DFT results

(0001) surface of α-quartz (SiO2) with 9.7 geminal silanol groups per nm², C atom (bonded to 2 H, C and Al; one of 3 alike) of intact adsorbed AlEt3, 0.70 nm⁻² coverage; HSE06 ΔSCF on r2SCAN+rVV10 geometries (remark: not checked against measurements); core-level C 1s binding-energy shift (relative to C bonded to 2 H, C and Al in gaseous AlEt3): -0.98 eV
bare α-Al2O3(0001), ordered monolayer of the carboxylic acid C3H6O2 (R-COOH → RCOO* + H*, R = ethyl, H* on a surface anion), 2.56 molecules per nm², 1 per cell; r2SCAN+rVV10 on rev-vdW-DF2 geometries (remark: this kind of calculation missed its lab check; such changes were mostly too negative); change in work function on coating (the step in the vacuum level, with no band bending): -0.46 eV
gas-phase dissociative electron attachment e⁻ + SiMe3(SH) → SiMe3 + SH⁻; ωB97M-V//ωB97X-D3(BJ) (remark: not checked against measurements); thermochemical threshold energy at 0 K: 1.85 eV
clean Ir(111), surface Ir atom (bonded to 9 Ir, and to N of the adsorbate; 0.1 Å above the adsorbate-free surface's top heavy atom; one of 2 alike) beside the adsorbed product of the step NH3 → NH2* + H* (NH3 dissociates at a bond to H), 0.98 nm⁻² coverage; r2SCAN ΔSCF on r2SCAN+rVV10 geometries (remark: the product may have lower forms); core-level Ir 4f7/2 binding energy (from the Fermi level, calibrated to one measured line): 60.63 eV; core-level Ir 4f7/2 binding-energy shift (relative to the substrate's own line): -0.18 eV; initial-state part of the Ir 4f7/2 shift (relative to the substrate's own line): -0.25 eV; final-state (screening) part of the Ir 4f7/2 shift (relative to the substrate's own line): 0.07 eV